First-principles data

Task: estimate the PBEsol ΔSCF on r2SCAN+rVV10 geometries result for a Cl atom (in Cl2HSi; bonded to Si; accepting an H bond from O; one of 2 alike) of the adsorbed product of the step O-H* + SiHCl3 → O-SiHCl2* + HCl on (0001)-oriented α-Al2O3 with its surface hydroxylated to 15.3 bridging OH per nm² (coverage 0.73 × 10¹⁴ cm⁻²) (remark: not checked against measurements; the product may have lower forms).
Answer: core-level Cl 2p3/2 binding-energy shift (relative to Cl bonded to Si in gaseous SiHCl3) -2.51 eV

Q: What does ωB97M-V without VV10//ωB97X-D3(BJ) give for gaseous AsMe2Ph (name: dimethyl(phenyl)arsine)?
A: The dipole moment is 0.90 D.

Task: estimate the r2SCAN+rVV10 on rescaled rev-vdW-DF2 geometries result for substitutional Ga at the Zr site 4.3 Å below the Si-terminated ZrSi2(021) surface (axes c < a < b) (remark: the same calculation in rev-vdW-DF2 missed its lab check on pure metals).
Answer: substitution energy (Ga taken from gaseous GaH3 minus 3/2 H2, Zr returned to solid Zr) 3.40 eV

Task: estimate the ωB97X-D3(BJ) result for TS(RhH(CO)4 + Si2H6 → Rh(SiH3)(CO)4 + SiH4, gas-phase silylation) (singlet reaction channel).
Answer: Si-H distance (forming bond) 1.74 Å and Si-H Mayer bond order (forming bond) 0.34

Q: What does HSE06 on r2SCAN geometries give for an O atom (bonded to 4 In; 3.64 Å from the defect) at an O vacancy (charge +2; the missing O was bonded to 1 In, 1 Ga and 1 Zn; nearest metals In at 2.1 Å, Ga at 2.3 Å, Zn at 2.4 Å, In at 3.0 Å and In at 3.4 Å) in InGaZnO4 (amorphous) (remark: such values missed their lab check; a learned potential made the glass)?
A: The quadrupole coupling C_Q of ¹⁷O is -3.08 MHz.

Q: What does LAK on r2SCAN geometries give for a Ga atom (bonded to 4 O; 3.05 Å from the defect) at interstitial H (charge -1; as H on metal; nearest metals Zn at 1.7 Å, Zn at 1.7 Å, Ga at 2.6 Å, Zn at 2.7 Å and Ga at 3.0 Å) in amorphous In-Ga-Zn oxide (In:Ga:Zn = 1:3:6) (remark: such values missed their lab check; a learned potential made the glass; usually not the lowest form at this charge)?
A: The quadrupole coupling C_Q of ⁷¹Ga is -22.3 MHz.

Task: estimate the transition-state theory on ωB97M-V//r2SCAN+rVV10 result for bis(ethylcyclopentadienyl)ruthenium adsorbed on a full inhibitor layer of CF3COOH (bound by CF3COOH + OH* → C2O2F3* + H2O; 3.4 per nm²), less one molecule per cell, on a-SiO2 with a surface OH coverage of 4.1 per nm² (surface cell area 1.45 nm²) (remark: not checked against measurements; one patch of a glass that a learned potential made; the slab has a lower form; with estimated vibrations).
Answer: Arrhenius activation energy of molecular desorption (250 °C) 0.82 eV, log10 of the rate constant of molecular desorption in s⁻¹ (150 °C) 8.4, log10 of the rate constant of molecular desorption in s⁻¹ (250 °C) 10.3 and log10 of the rate constant of molecular desorption in s⁻¹ (350 °C) 11.6

Task: estimate the LAK result for hexagonal LuRe2 in P6_3/mmc, hexagonal (relaxed using the r2SCAN functional).
Answer: ballistic conductance per area (across the (0001) plane) 0.614 ×10¹⁵ S/m², ballistic conductance per area (across the (10-10) plane) 0.487 ×10¹⁵ S/m², ballistic conductance per area (across the (11-20) plane) 0.499 ×10¹⁵ S/m² and ballistic conductance per area (across the (10-11) plane) 0.554 ×10¹⁵ S/m²

Task: estimate the r2SCAN on r2SCAN+rVV10 geometries result for a freestanding (001)-oriented tetragonal HfO2 (P42/nmc) thin film with a thickness of 6 cation layers (2 O replaced with 2 NH per face per 25 Å² surface unit cell, indices based on a 3.6 × 3.6 × 5.2 Å unit cell) (remark: not checked against measurements; it may have no barrier to the lower form; only metastable).
Answer: surface energy (mean of both faces, relative to the crystal and free NH3 and H2O at 0 K) 2.91 J/m², energy relative to the bulk monoclinic (P21/c) phase and free NH3 and H2O at 0 K 918.1 meV per cation and energy change from the bare film (per O replaced by NH, taking up NH3 and giving off H2O, negative if favorable) 1.133 eV

Q: What does transition-state theory on r2SCAN+rVV10 give for the reaction N-AlCl2* + NH3 → N-AlCl(NH2)* + HCl (co-reactant's ligand exchange; following N-H* + AlCl3 → N-AlCl2* + HCl; the grafted Al is bonded to one N and two NH2 of the surface) on β-Si3N4(0001) with 6.0 NH2 and 6.0 NH per nm² (1.50 nm² cell) (remark: this method missed its lab check on barriers; the products lie above the transition state)?
A: The log10 of the rate constant of crossing the barrier in s⁻¹ (from an intermediate, 300 °C) is 5.7 and the log10 of the rate constant of crossing the barrier in s⁻¹ (from an intermediate, 400 °C) is 6.7.

Q: What does PBE0-D3(BJ)/SMD//B3LYP-D4 give for the aqueous cleavage of the Si-O bond of SiF3-OSO2OH (a cluster model of SiO2 in sulfuric acid) by HF with H3O⁺ (3 further explicit waters, etchant at 1 mol/L, its parts already together, associative path) (remark: this method missed its lab check)?
A: The Gibbs energy of the reactant complex relative to the separated reactants (25 °C) is -9.2 kJ/mol, the Gibbs energy of the first transition state relative to the separated reactants (Si-F forms and H transfer, 25 °C) is 13.1 kJ/mol, the Gibbs energy of the intermediate relative to the separated reactants (adduct, 25 °C) is -16.5 kJ/mol and the Gibbs energy of the product complex relative to the separated reactants (25 °C) is -31.4 kJ/mol.

Q: What does RPBE//rev-vdW-DF2 give for SiH2I2 adsorbed on Si-terminated HfSi(210) (axes b < c < a) (remark: the same calculation in rev-vdW-DF2 missed its lab check on binding energies; some starts fell apart, so it may be short-lived)?
A: The harmonic free energy of adsorption at 10 Pa (200 °C) is 0.38 eV, the harmonic free energy of adsorption at 10 Pa (300 °C) is 0.65 eV and the harmonic free energy of adsorption at 10 Pa (400 °C) is 0.92 eV.

Q: What does dielectric-dependent range-separated hybrid r2SCAN give for Re_Mo in freestanding 1L MoS2 (2H phase, biaxial strain ε = +2%)?
A: The most stable charge with Fermi level in mid gap is 1 e, the highest stable charge is 1 e and the lowest stable charge is 0.00 e.

Q: What does r2SCAN meta-GGA give for amorphous InGaSnO with metal composition In:Ga:Sn = 1:1:1 in atomic ratio (remark: a learned potential made the glass; not checked against measurements)?
A: The mean electron effective mass is 0.230 m_e, the electronic dielectric constant is 4.10 and the density is 6.24 g/cm³.

Q: What does rev-vdW-DF2 on r2SCAN+rVV10 geometries give for single Ga adatom on freestanding single-layer h-BN with an B-centred tetravacancy (central B and its three neighbours removed) (remark: not checked against measurements; the top is a crossing of two electronic states)?
A: The barrier to pass through the sheet from where it lands is 2.69 eV.

Q: What does binary-encounter-Bethe (BEB) theory on Hartree-Fock orbitals with an ωB97M-V threshold give for gaseous HfCl3(OAc) (name: (acetato)trichlorohafnium) (remark: not checked against measurements; Hartree-Fock's electronic state may differ from DFT's)?
A: The total electron-impact ionization cross section at 12 eV is 0.0753 Å², the total electron-impact ionization cross section at 15 eV is 1.43 Å², the total electron-impact ionization cross section at 20 eV is 5.47 Å², the total electron-impact ionization cross section at 30 eV is 11.5 Å², the total electron-impact ionization cross section at 50 eV is 16.8 Å² and the total electron-impact ionization cross section at 70 eV is 18.3 Å².

Task: estimate the HSE06 hybrid DFT result for a single H2O inserted into amorphous In-Ga-Zn oxide (1:3:2 cation ratio) as an intact molecule or an OH pair (at a site beside a void where it rests at charge 0 as two hydroxyls, with O bonded to Zn at 2.03 Å, Zn at 2.07 Å, In at 2.17 Å, and O bonded to Zn at 1.98 Å, Ga at 2.03 Å, Fermi level at the conduction band minimum, against water vapour) (remark: a learned potential made the glass; not checked against measurements, and a related check on crystals missed; without dispersion; one site in one model; includes a lasting rearrangement of the glass).
Answer: formation energy (charge 0) -0.82 eV

Q: What does HISS give for defect complex V_O + 2 H near the heterointerface of an amorphous SiO2 film on amorphous InGaZnO4 (distance from interface 1 into the amorphous SiO2: 0.3 Å) (remark: one site in one model; one charge is only metastable; the same calculation in HSE06 missed its lab check)?
A: The transition level above valence band of amorphous InGaZnO4 (+2/+1) is 6.58 eV and the transition level above valence band of amorphous InGaZnO4 (+2/0) is 3.91 eV.

Task: estimate the HSE06 hybrid DFT result for V_O near the a-HfO2/a-InGaZn4O7 interface (6.7 Å from interface 1 in a-InGaZn4O7, coordinated by 2 Ga and 1 Zn, E_F at the a-InGaZn4O7 VBM, chemical potential referenced to O2 molecules) (remark: one site in one model; not converged with the cell's size; a lower structure may be missing; not checked against measurements).
Answer: formation energy (charge +2) -2.32 eV

Task: estimate the r2SCAN+rVV10 result for a C atom (bonded to H, O and C, and to 2 Mo of the surface) of intact adsorbed butanal on 0.5 ML O(3-fold hollow)/Mo(110)-(2×1) (coverage 0.89 × 10¹⁴ cm⁻²).
Answer: bond length C-H 1.11 Å, bond length C-O 1.40 Å, bond length C-C 1.51 Å, shortest bond length C-Mo (to the surface) 2.37 Å, longest bond length C-Mo (to the surface) 2.68 Å and height above the adsorbate-free surface's top heavy atom 0.9 Å

Task: estimate the PBE0-D3(BJ)//ωB97X-D3(BJ) result for the gas-phase electron-impact dissociative ionization e + IrF2Cl → IrFCl⁺ + F + 2e (remark: not checked against measurements).
Answer: thermochemical threshold energy at 0 K 13.34 eV

Q: What does r2SCAN meta-GGA give for the W2N (fcc metal with ordered N in half of its octahedral holes)(001) / bcc Mo(110) junction (bottom-to-top order, 3:8 surface-cell match, maximum strain 2%, 8° twist between close-packed rows of successive crystals) (remark: an idealized interface; a lower structure may exist)?
A: The interlayer spacing (between the lower W2N and the upper Mo) is 2.67 Å, the shortest N-Mo distance (between the lower W2N and the upper Mo) is 3.49 Å and the shortest W-Mo distance (between the lower W2N and the upper Mo) is 2.73 Å.

Q: What does r2SCAN meta-GGA give for a free-standing 1.33 nm thick (111) film of Ir in Fm-3m (6 atomic layers) (remark: not checked against measurements)?
A: The excess energy over the bulk crystal (0 K) is 0.336 eV/atom and the excess energy per nominal surface area (0 K) is 2.51 J/m².

Q: What does r2SCAN with semicore states give for an O atom (bonded to 3 In and 1 Zn at 1.94 to 2.26 Å) in amorphous In-Zn oxide (In:Zn = 2:1) (defect-free, quenched sample 1) (remark: such values missed their lab check; a learned potential made the glass)?
A: The quadrupole coupling C_Q of ¹⁷O is 2.69 MHz.

Task: estimate the LC-ωPBE-D3(BJ)/SMD//B3LYP-D4 result for the aqueous reaction HF + SiH2(SiH3)2 → SiHF(SiH3)2 + H2 (undissociated molecules at 1 mol/L in pure water, no explicit solvent) (remark: checked against only a few measurements; the continuum hydrates HF too weakly).
Answer: Gibbs energy of reaction at 25 °C -67.9 kJ/mol

Q: What does r2SCAN+rVV10 give for a freestanding (001)-oriented ZrO2 thin film 6 cation layers thick, cut from the ferroelectric orthorhombic Pca2_1 phase (polar axis: c, biaxial strain: +3%, adsorbates per 28 Å² cell: 1 OH⁻ (positive face) + 1 H⁺ (negative face)) (remark: not checked against measurements)?
A: The polar displacement in the film's middle as a share of the bulk's (along the bulk's direction) is 129 %, the polar displacement of the cations relative to the anions in the film's middle (in-plane magnitude) is 0.017 Å and the polar displacement of the cations relative to the anions in the film's middle (toward the positive face) is 0.314 Å.

Task: estimate the DFT (PBEsol) result for diffusion of the interstitial H along the Σ3 (111)[1-10] symmetric tilt grain boundary in CsCl-type IrAl (remark: not checked against measurements).
Answer: migration barrier (along [1-10]) 0.78 eV, migration barrier (along [11-2]) 0.78 eV, migration barrier in the easiest direction minus the bulk's 0.23 eV and migration barrier in the easiest direction minus the bulk's, plus the segregation energy -1.29 eV

Q: What does ωB97M-V/SMD//B3LYP-D4 give for the second transition state in the aqueous cleavage of the Si-Sb bond of SiH2(OH)-SbH2 (a cluster model of antimony-doped silicon) by HF2⁻ (3 further explicit waters, etchant at 1 mol/L, associative path; at this point: Si-Sb breaks and H transfer)?
A: The Si-Sb Wiberg bond order (bond to the leaving group) is 0.30, the intrinsic atomic orbital charge on the central Si is 1.34 e and the intrinsic atomic orbital charge on the leaving Sb is -0.49 e.

Q: What does r2SCAN+rVV10 give for the band of the Ge-Si stretch of SiH2 bonded to Ge and Si (mixed with the motion of the slab's own bonds; one mode per cell) at the reacting site after the step Si2H6(g) → Si2H5* + H* (at the two atoms of one dimer (bare Si and bare Ge)) on clean Si(001)-2×1 (2.4 nm² cell) (remark: the product may have lower forms)?
A: The harmonic wavenumber is 341 cm-1.

Q: What does PBE0-D3(BJ) on r2SCAN+rVV10 geometries give for the reaction Si-N + NH3 → Si-NH2 + H-N of one molecule with one Si-N bond in a-SiN:H with 20 at.% H (Si44N62H26 model) (one bond picked for low TS energy, r = 1.78 Å, attacked Si coordination: 1 H + 3 N, leaving N coordination: 3 Si (107°, 120° to the bond)) (remark: the glass is a bond-switching model)?
A: The calculated gap of the cell at Γ (before the molecule comes) is 6.19 eV, the calculated gap of the cell at Γ (with the molecule beside it, before it reacts) is 5.88 eV, the calculated gap of the cell at Γ (at the transition state) is 5.89 eV and the calculated gap of the cell at Γ (in the product) is 6.12 eV.

Task: estimate the harmonic transition-state theory on optB88-vdW//rev-vdW-DF2 result for CCHCHCHC(C)CHC(ads) → CCHC(C)CHCHCC(ads) + H(ads) on Ru(0001) at a CN precoverage of 2.0 nm⁻² (supercell area of 1.02 nm²) (remark: the same calculation in rev-vdW-DF2 missed its lab check on clean surfaces' barriers).
Answer: log10 of the forward rate constant in s⁻¹ (200 °C) -1.6, log10 of the forward rate constant in s⁻¹ (300 °C) 1.1, log10 of the forward rate constant in s⁻¹ (400 °C) 3.0 and log10 of the backward rate constant in s⁻¹ (300 °C, per site at unit coverages) 4.1

Q: What does rev-vdW-DF2 give for Ti(C2H5)Cl3 adsorbed on Al-terminated γ-TiAl(110)?
A: The net Bader charge on the adsorbate is -1.77 e, the work function change on adsorption (one adsorbate per 1.37 nm²) is 0.17 eV and the highest harmonic wavenumber of the adsorbate is 3002 cm-1.